Calculated properties

Calculations on Ga4PAs2Sb in P-42m with LDA yield a V/N of 23.0 A^3/atom.
With vdW-DF2, we obtain for Ba2CoAgC in P4/mmm (remark: without LO-TO splitting) a highest phonon wavenumber at q = 0 (without LO–TO splitting) of 563 cm-1.
With GW (G0W0@HSE06), we obtain for Rb2BeO2 in I4/mmm a theoretical min. direct gap of 5.346 eV.
With vdW-DF, we obtain for HfS2 in Pca21 a V/N of 20.6 A^3/atom.
Calculations on HgAlSF in P3m1 with vdW-DF3-opt2 yield a V/N of 23.5 A^3/atom.
With DSH, we obtain for ordered Mg1.5Zn0.5SnO4 in P-3m1 a theoretical energy band gap of 4.76 eV.
Calculations on GaAl2N3 in I-4m2 (-1% biaxial strain in the (001) plane) with LDA yield an electron band mass of 0.38 m_0.
With HSE06, we obtain for Li4OBr2 in I4/mmm (+2.25% uniaxial strain along [110]) a min. optical phonon freq. at Γ (imag. as negative) of 80.02 cm-1.